Calculated properties

rev-vdW-DF2 run on AlSe2 (space group P-1, No. 2) finished: cell volume per atom = 26 A^3/atom
DFT (PBEsol) run on RuH3 (space group Pm-3m, No. 221) finished: second-order elastic constant C44 = 76.64 GPa, VRH Poisson's ratio = 0.297, speed of sound (longitudinal, polycrystalline) = 7.109 km s⁻¹, S-wave velocity of the polycrystalline material = 3.821 km s⁻¹, Debye characteristic temperature from elastic data = 721.9 K
GFN1-xTB (tight binding) run on W3S2 (space group I4/mmm, No. 139) finished: cell volume per atom = 16 A^3/atom
CAM-B3LYP run on BaCaCd4As4 (space group Cmmm) finished: reflectance (589 nm) = 29.22 %, n(589 nm) = 3.353, absorption index k at 589 nm = 0.000, n(193 nm) = 2.312, absorption index k at 193 nm = 2.756
hybrid DFT (HSE06) run on ZnAg2Ba2O2Te2 (space group I4/mmm, No. 139), in the Ba2Ag2ZnO2Se2 lattice finished: average nearest-neighbor distance = 2.551 angstrom, mean Te-site bond distance (CN = 4) = 2.804 angstrom
MACE-MPA-0 (machine-learned potential) run on Al4NiCuRu2 (space group P4mm, No. 99) (remark: without LO-TO splitting) finished: ω_max(Γ) = 344 cm-1
DFT (PBEsol) run on InLuSr2Te4 (space group Imma, No. 74), C2/m atomic arrangement with 62% mixed pairs finished: density of states N(E) averaged over approximately EF ± 0.4 eV = 0.223 states/eV per atom, energy per atom referenced to the P2/m-ordered phase with 46% unlike pairs = -8.705 meV per atom
DFT (r2SCAN) run on SnCu2Te3 (space group Cc, No. 9), -2% axial strain in the [001] direction finished: maximum distance from Te to its first-shell neighbors = 2.863 angstrom, average strain perpendicular to the loading direction = 0.611 %
hybrid DFT (HSE06) run on stannite CdCu2GeSe4, -1.5% (100) biaxial strain finished: c = 10.99 angstrom, calculated density = 5.639 g/cm3, average nearest-neighbor distance = 2.427 angstrom, d_min(Cd–first shell) = 2.664 angstrom, maximum distance from Cd to its first-shell neighbors = 2.664 angstrom, strain component in the direction normal to (100) = 1.717 %; vs lab value: unstrained CdCu2GeSe4 (stannite, I-42m): c = 10.988 Å (300 K), density 5.707 g/cm³ (300 K, X-ray)
MS0 run on Sn2TaS3Te2Se (space group Cm, No. 8) (remark: doubtful) finished: density of states N(E) averaged over approximately EF ± 0.2 eV = 0.326 states/eV per atom
DFT (r2SCAN) run on BiBa4O6 (space group R-3c, No. 167), +2.4% (10-10) biaxial strain finished: cell volume per atom = 20 A^3/atom
DFT (LDA) run on SnCu2BaS4 (space group I222, No. 23), at a pressure of 4 GPa finished: theoretical smallest valence-to-conduction band gap at the same k-point = 0.724 eV; vs lab value: SnCu2BaS4 (trigonal, P31) at ambient pressure: band gap 1.96 eV